| Compound | Case | Functional | Remark | log10 of the first-order rate constant for reaction of the adsorbed species, in s⁻¹, at 250 °C |
|---|---|---|---|---|
| methylated amorphous SiO2 (a model of SiOCH), with 2.8 Si-CH3 and 1.4 OH per nm² | reaction Mo(MeCp)(CO)2(NO) → Mo(MeCp)(CO)(NO)* + CO (Mo(MeCp)(CO)2(NO) = dicarbonyl(methylcyclopentadienyl)(nitrosyl)molybdenum), 1.45 nm² cell, gas at 10 Pa | transition-state theory on optB88-vdW//r2SCAN+rVV10 | r2SCAN+rVV10 missed its lab check on sticking probabilities; from a constrained structure, not a true saddle; one patch of a glass that a learned potential made; the slab may have a lower form; with estimated vibrations | -4.0 |
| a-Si3N4 slab terminated by NH2 (4.3 nm⁻²) and NH (4.3 nm⁻²) | reaction Zr(NMe2)4 → ZrC8H24N4* (in which the surface's N-Si bond parts; Zr(NMe2)4 = tetrakis(dimethylamido)zirconium), 1.16 nm² cell, gas at 10 Pa | transition-state theory on rev-vdW-DF2//r2SCAN+rVV10 | this method missed its lab check on sticking probabilities; its edge-sharing tetrahedra may be unusually reactive; one patch of a glass that a learned potential made; the slab has a lower form; with estimated vibrations | -1.8 |